First-principles data

A Cl atom (bonded to Ta, and to Hf of the surface; Cl-Ta 2.48 Å, Cl-surface Hf 2.62 Å) of intact adsorbed TaCl5 on monoclinic HfO2(-111) hydroxylated to 2.3 bridged and 2.3 terminal OH groups/nm² (adsorbed at a surface density of 0.76 × 10¹⁴ per cm²) was studied in PBEsol ΔSCF on r2SCAN+rVV10 geometries (remark: not checked against measurements; a bond of the surface opens), where its core-level Cl 2p3/2 binding-energy shift (relative to Cl bonded to Ta in gaseous TaCl5, a mean over 5 such atoms) equals -1.75 eV.